HSE06 predicts that the C self-interstitial (Cᵢ) in 3C-silicon carbide (F4̄3m) (3C polytype, charge 0, spin 1, about D2d symmetry, nucleus: Si with 4 C at 1.87 to 1.89 Å, 7.33 Å from the atom with the most spin, mean of 8 alike) has a spin density integrated over the atom's Voronoi cell of 0.002 electrons and a site-projected net spin of s character (PAW sphere) of 0.001 electrons.

HSE06 (relaxed in HSE06) predicts that interstitial F in amorphous Ga-Zn oxide (Ga:Zn = 1:1) (at a site where it rests at charge -1 as a fluoride ion, with F bonded to Zn at 1.95 Å, Zn at 1.97 Å, Zn at 2.43 Å, Fermi level at the conduction band minimum, against ½F2) (remark: a learned potential made the glass; not checked against measurements; one site in one model) has a defect formation energy E^f[X^q] for q = -1 of -3.76 eV.

r2SCAN+rVV10 predicts that ethanol vapor adsorbed on unpassivated Ni(111) (adsorbed as the whole molecule, 1.20 per square nanometre) has an adsorption-induced deformation energy of the surface of 0.07 eV, an energy cost of distorting the adsorbate from its free geometry to its adsorbed geometry of 0.03 eV, an E_int between the deformed adsorbate and surface of -0.93 eV and a nonlocal dispersion component of E_ads of -0.30 eV.

scalar-relativistic Hartree-Fock predicts that an isolated pair of neutral Ne and Tc atoms (lowest electronic state found, head-on collision, by centre-of-mass energy) (remark: not checked against measurements) has a closest-approach distance at 1000 eV of 0.477 Å and a closest-approach distance at 3000 eV of 0.3115 Å.

HSE06 + transition-state theory with r2SCAN prefactors predicts that interstitial H in amorphous In-Ga-Zn-O with an In:Ga:Zn atomic ratio of 3:2:1 (sample #2, 174 atoms) (remark: a learned potential made the glass; the activation energy is too high, to judge by measurements) has a log10 of the defect diffusion coefficient in cm²/s for charge state +1 at 100 °C of -15.5, a log10 of the defect diffusion coefficient in cm²/s for charge state +1 at 200 °C of -12.6, a log10 of the defect diffusion coefficient in cm²/s for charge state +1 at 300 °C of -10.7 and a log10 of the defect diffusion coefficient in cm²/s for charge state +1 at 400 °C of -9.4.

HSE06 gives one added water molecule (whole or as two hydroxyls) in amorphous In-Ga oxide (In:Ga = 1:5) (at a site beside a void where it rests at charge 0 as two hydroxyls, with O bonded to Ga at 1.96 Å, Ga at 2.25 Å, In at 2.31 Å, and O bonded to Ga at 1.91 Å, Ga at 1.96 Å, Fermi level at the conduction band minimum, against water vapour) (remark: a learned potential made the glass; not checked against measurements, and a related check on crystals missed; without dispersion; one site in one model) a defect formation energy E^f[X^q] for q = 0 of -0.30 eV.

LC-ωPBE-D3(BJ)/SMD//B3LYP-D4 gives the aqueous oxidation of the Si-H bond of Si-H on the dimer of a nine-atom cage cut from Si(100) and capped with H (a cluster model of silicon) by H2O2 (3 further explicit waters, etchant at 1 mol/L, multistep oxidation) (remark: this method missed its lab check) an activation free energy at 25 °C (largest rise from the reactants or any earlier minimum) of 160.2 kJ/mol and a base-10 logarithm of the per-bond Eyring rate in s⁻¹ at 25 °C and an etchant concentration of 1 mol L⁻¹ of -15.3.

r2SCAN predicts that As-site-doped InAs (F-43m) with 2.8×10²⁰ C atoms per cm³ (1.56% of that sublattice) (periodically repeated neutral impurity, at the pure host's r2SCAN+rVV10 lattice constants, SOC not included) (remark: not checked against measurements) has an EV − EF of 0.111 eV and an EC − EF of 0.203 eV.

r2SCAN+rVV10 gives one Xe atom in methyl-terminated OSG (SiCOH) with Me/Si ≈ 0.33 (Si₃₀C₁₀O₅₅H₃₀ cell) (most stable location in one simulation box, center-to-nearest-atom distance in undisturbed glass: 2.61 Å, shortest contact: Xe···H 2.98 Å) (remark: not checked against measurements; the glass is a bond-switching model) an E_sol (vs. free gas, < 0 if bound) of -0.26 eV and a vibrational zero-point contribution to the solution energy E_sol of 0.01 eV.

HSE06 on r2SCAN geometries gives an In atom (bonded to 5 O; to 6 O without the defect; 2.33 Å from the defect) at an O vacancy (charge +2; the missing O was bonded to 2 In and 1 Zn; nearest metals In at 2.1 Å, Zn at 2.2 Å, In at 2.3 Å, Zn at 2.9 Å and In at 2.9 Å) in amorphous ternary oxide containing indium and zinc in a mole ratio of 1 to 1 (remark: such values missed their lab check, which had only other elements; a learned potential made the glass) a QCC C_Q for In-115 of 229 MHz.

ωB97M-V//r2SCAN+rVV10 gives SiMe2(NMe2)2 adsorbed on diamond(100)-(2×1), with one H on each dimer atom (adsorbed as the whole molecule, 0.99 per square nanometre) (remark: not checked against measurements) a ΔE_ads (negative means binding) of -0.64 eV.

rev-vdW-DF2 predicts that the loss of one H atom from adsorbed CH₃CCH₂ to the Ni/Si-terminated NiSi(111) surface, leaving CH₃CCH* and H* (remark: this method missed its lab check) has an activation energy from the adsorbed reactant of 1.35 eV.

HSE06 (partly with r2SCAN force constants) + T-matrix and Boltzmann transport predicts that Co at the In position (CoIn) in zinc-blende indium phosphide (q = -1, S = 3/2, without phonon–carrier scattering, n_def = 1×10²⁰ cm⁻³) (remark: the same calculation in r2SCAN missed its lab check on dopants that give free carriers; the defect's scattering is probably a little low; leaves out scattering by the defect's spin or reorientation) has a κph at 300 K for a 20 nm phonon-boundary scattering length of 4.12 W m-1 K-1, a κph at 300 K for a 100 nm phonon-boundary scattering length of 10.0 W m-1 K-1 and a κph at 300 K for a 1000 nm phonon-boundary scattering length of 23.5 W m-1 K-1.

r2SCAN+rVV10 predicts that a free-standing (-201) film of 6 cation layers cut from β (C2/m) Ga2O3 (indexed on a 12.2 × 3.0 × 5.8 Å cell, at +2% biaxial strain, bare) (remark: not checked against measurements) has a mean bond length of surface oxygen with 3 cation neighbours of 1.90 Å, a Bader partial charge averaged over surface oxygen atoms bridging 3 cations of -1.26 e, a mean bond length of surface oxygen with 4 cation neighbours of 2.06 Å and a Bader partial charge averaged over surface oxygen atoms bridging 4 cations of -1.31 e.

transition-state theory on r2SCAN+rVV10 gives 1,3-diisopropylimidazol-2-ylidene adsorbed on a-Si₃N₄ with an areal density of 4.3 per nm² for NH₂ and 4.3 per nm² for NH (in-plane cell area 2.33 nm²) (remark: not checked against measurements; one patch of a glass that a learned potential made; the slab has a lower form) an activation energy of non-dissociative desorption at 250 °C (Arrhenius) of 0.97 eV, a log10(A_des / s⁻¹) for molecular desorption at 250 °C of 17.6, a log10 of the molecular desorption rate constant in s⁻¹ at 150 °C of 6.0, a log10 of the molecular desorption rate constant in s⁻¹ at 250 °C of 8.2, a log10 of the molecular desorption rate constant in s⁻¹ at 350 °C of 9.7 and a log10 of the molecular desorption rate constant in s⁻¹ at 450 °C of 10.7.

r2SCAN on r2SCAN+rVV10 geometries gives the reaction Zr-O + H2 → Zr-H + H-O of one molecule with one Zr-O bond in a-ZrO₂ (local geometry of one site selected for a low transition state: Zr–O 2.01 Å, Zr–O–Zr 150°, 7 O nearest neighbours at the attacked Zr, 2 Zr at the leaving O) (remark: the same calculation in r2SCAN+rVV10 missed its lab check on reaction energies; a learned potential made the glass; other bonds change too; the search is unsure in glasses with a metal; the attacked bond doesn't fully break) a ΔEr with respect to the isolated gas molecule and the empty glass host (exothermic if < 0) of 0.56 eV.